{"formula": "pristine amorphous HfO2", "case": "reaction Ru(tmm)(CO)3 → Ru(tmm)(CO)2* + CO (Ru(tmm)(CO)3 = tricarbonyl(trimethylenemethane)ruthenium) at a full inhibitor layer of aniline (bound by aniline → C6H6N* + H*; 1.7 per nm²), supercell area 1.19 nm², p_gas = 10 Pa", "xc": "transition-state theory on r²SCAN+rVV10", "remark": "not checked against measurements; an unconfirmed saddle; one patch of a glass that a learned potential made; with estimated vibrations", "Arrhenius activation energy of the reaction from the adsorbed state (250 °C) [eV]": 1.91, "log10 of the prefactor of the reaction from the adsorbed state in s⁻¹ (250 °C)": 12.7, "log10 of the rate constant of the reaction from the adsorbed state in s⁻¹ (250 °C)": -5.7, "log10 of the reverse rate constant in s⁻¹ (250 °C)": 6.4, "log10 of the reaction probability per collision (250 °C)": -16.9}
{"formula": "TiN (100), bare", "case": "MoO2Br2 adsorbed on a full inhibitor layer of acetic acid (bound by AcOH → C2H3O2* + ½ H2; 5.6 per nm²), less one molecule per cell,, 1.78 nm² supercell", "xc": "rev-vdW-DF2//r²SCAN+rVV10", "remark": "not checked against measurements", "molecular adsorption energy (negative if bound) [eV]": -2.16}
{"formula": "amorphous SiO2 with 4.1 OH/nm²", "case": "reaction O-H* + Hf(NMe2)4 → O-Hf(NMe2)3* + HNMe2 (Hf(NMe2)4 = tetrakis(dimethylamido)hafnium) at a full inhibitor layer of (dimethylamino)dimethyl(octyl)silane (bound by SiMe2(nOct)(NMe2) + H* → SiC10H23* + C2H7N; 2.8 per nm²), 1.45 nm² supercell", "xc": "r²SCAN+rVV10", "remark": "an unconfirmed saddle; one patch of a glass that a learned potential made; the slab has a lower form", "reacting H-N distance at the transition state [Å]": 1.02, "reacting Hf-O distance at the transition state [Å]": 2.68, "reacting O-H distance at the transition state [Å]": 2.13, "reacting Hf-N distance at the transition state [Å]": 2.27}